Formula	Symmetry	Theory	Remark	γ_surf [J/m²]
(51-2) AgZnInSe3 surface	Cm, no. 8	r2SCAN	-	0.4
(0001) CaRu2O6 surface	P-31m, no. 162	r2SCAN	may be polar	1.2